DFT results

PBEsol ΔSCF on r2SCAN+rVV10 geometries run on Si(100)-(2×1), with one H on each dimer atom, surface Si atom (bonded to 3 Si, and to Al of the adsorbate; 0.1 Å above the adsorbate-free surface's top heavy atom) beside reacted Al(NMe2)3 (turned into C6H19AlN3 (with H from the slab, on Si)), coverage 0.85 per nm² (remark: its lab check passed, but had no case like this; other products may be lower) finished: Si 2p3/2 core ionization energy (relative to the vacuum level of the surface with no adsorbate, calibrated using one experimental peak) = 103.69 eV, XPS chemical shift of Si 2p3/2 from the substrate component = -0.30 eV